Task: estimate the HSE06@PBE result for ordered W₀.₅Mo₀.₅O₃ in Imma (+1.5% isotropic strain within the (001) plane).
Answer: computed band gap 1.77 eV

Task: estimate the GGA-PBEsol result for RuSnBa₂O₆ in C2/m.
Answer: net spin moment 0.18 Bohr magnetons per atom

Task: estimate the GGA-PBE result for NbSc₂CaO₆ in R32.
Answer: unit-cell parameter a 5.647 Å, c-axis length 13.82 Å, density ρ 4.161 g/cm3, average nearest-neighbor distance 2.000 Å, minimum first-shell distance around O 1.927 Å and maximum distance from O to its first-shell neighbors 2.223 Å

Task: estimate the GGA-PBEsol result for MoTiN₂ in P4/mmm.
Answer: N(EF) 0.550 states/eV per atom and average electron speed at the Fermi level 5.642 10⁵ m/s

Task: estimate the r²SCAN result for an isolated sheet of H₂CdO₂.
Answer: lowest zone-center optical phonon frequency (negative if imaginary) 227.2 cm-1

Q: What does GGA-PBE give for ordered Sc₀.₅Al₀.₅N in P3m1?
A: The mean atomic volume is 12.6 Å^3/atom.

Task: estimate the GGA-PBEsol result for AlGa₂Sb₃ in Imm2 (-3% strain applied along the [100] axis).
Answer: unit-cell parameter a 4.212 Å, lattice constant b 13.02 Å, c-axis length 6.204 Å, density ρ 5.189 g/cm3, average nearest-neighbor distance 2.632 Å and minimum first-shell distance around Al 2.643 Å

Task: estimate the GGA-PBEsol result for NiPdGe₂ in P4mm.
Answer: unit-cell parameter a 3.346 Å, c-axis length 5.037 Å, density ρ 9.139 g/cm3 and average nearest-neighbor distance 2.451 Å